Task: estimate the MACE-MPA-0 (machine-learned potential) result for orthorhombic SrLaAuS3 (Cmcm).
Answer: formation energy -1.61 eV per atom

Q: What does WC give for orthorhombic GeGa2O4 (Ama2) (remark: doubtful: it includes the strain energy of another functional's geometry)?
A: The formation energy is -1.55 eV per atom.

Q: What does r2SCAN give for monoclinic Ge3S5Se (Cm) (remark: doubtful: it includes the strain energy of another functional's geometry)?
A: The formation energy is -0.25 eV per atom.

Task: estimate the r2SCAN+D3(BJ)-ATM result for AgAlF6 (R-3).
Answer: formation energy -2.38 eV per atom

Q: What does r2SCAN+rVV10 give for monoclinic MoSnO2 (C2/m)?
A: The formation energy is -1.38 eV per atom.

Q: What does HSE06 give for hexagonal HfZr2 (P6/mmm)?
A: The formation energy is -0.03 eV per atom.

Q: What does r2SCAN give for tetragonal BAl4As4Sb (I-4m2)?
A: The formation energy is -0.28 eV per atom.

Task: estimate the SCAN+rVV10 result for hexagonal Tl2Ag2SeTe (P-6m2).
Answer: formation energy -0.20 eV per atom

Q: What does LAK give for orthorhombic CaAu2GeS4 (I222) (remark: doubtful: it includes the strain energy of another functional's geometry)?
A: The formation energy is -0.85 eV per atom.

Q: What does MS1 give for CaTi2Pt3 (P4/mmm) (remark: doubtful: it includes the strain energy of another functional's geometry)?
A: The formation energy is -0.93 eV per atom.

Q: What does BEEF-vdW give for tetragonal Ba2LaNbO6 (I4/m)?
A: The formation energy is -3.14 eV per atom.

Q: What does PBEsol give for monoclinic SnSi7Ge2 (Cm)?
A: The formation energy is 0.05 eV per atom.